Simulation summary

Compound  Space group  Theory  Volume-normalized absorption cross section of a small nanosphere in water (400–700 nm) [μm²/μm³]  Volume-normalized absorption cross section of a small nanosphere in water (700–1350 nm) [μm²/μm³]
IrLaPt  P6̄m2  DFT (r2SCAN)  9.3  2.0
CoGa₂Ni  P4/mmm  DFT (r2SCAN)  19  9.7
AuCu₄Y  F4̄3m  DFT (r2SCAN)  16  9.5
NiIr2Pt  Pmm2  DFT (r2SCAN)  8.2  1.8
TiTaPdAu  P4mm  DFT (r2SCAN)  12  3.9
BaPd2Au  R-3m  DFT (r2SCAN)  15  3.7
La₂Ru  C2/m  r2SCAN+rVV10  13  4.5
CuGa₅O₈  F4̄3m  DFT (r2SCAN)  0.61  1.6
Ag₅Sr₂Zn₁₂  R3̄m  DFT (r2SCAN)  17  2.4
Ag₅Au₅Cu₂  C2/m  DFT (r2SCAN)  36  0.85
BaGeIrSn  P4/nmm  DFT (r2SCAN)  21  5.9
Al₃C₅Zr₃  P6₃/mmc  DFT (r2SCAN)  11  8.6
MgP₄Ru₆  P6̄m2  DFT (r2SCAN)  14  4.5
AgPd₃Sr₂Zn₄  P4̄m2  DFT (r2SCAN)  30  3.9
As₃CuNa₃  C2/m  DFT (r2SCAN)  12  11
Ag₃AlGa₂  Pmmn  DFT (r2SCAN)  8.2  2.7
La2RhCu3As4  P-4m2  DFT (r2SCAN)  17  6.8
AgAu₅Pd₆  P2/m  DFT (r2SCAN)  20  5.3
AuCScY₂  P4/mmm  DFT (r2SCAN)  19  7.7
AlSnV₄  P4/mmm  DFT (r2SCAN)  8.2  2.4
Ga₄NiPd₃Sr₂  P4̄m2  DFT (r2SCAN)  31  4.1
CuMoZr₂  Fm3̄m  DFT (r2SCAN)  14  3.4
Ca₃Ga₃PdSi₂  P6̄2m  DFT (r2SCAN)  16  4.4
In₁₂SbSn₃  P4/mmm  DFT (r2SCAN)  5.1  1.5
NPdSr  P4₂/mmc  DFT (r2SCAN)  22  14
AgBiTe2  R-3m  r2SCAN+rVV10  5.3  0.35
MnRu₂Ti  Fm3̄m  DFT (r2SCAN)  8.3  4.2
HgPd  P2₁3  DFT (r2SCAN)  25  5.0
Ag₅AuLa₆  Cmmm  DFT (r2SCAN)  28  7.7
Pd₅Sc₃Zn  P6₃/mcm  DFT (r2SCAN)  19  6.6
BSc₂SnZr  P4/mmm  DFT (r2SCAN)  11  2.9
Ca2YGa6  P6/mmm  DFT (r2SCAN)  15  7.4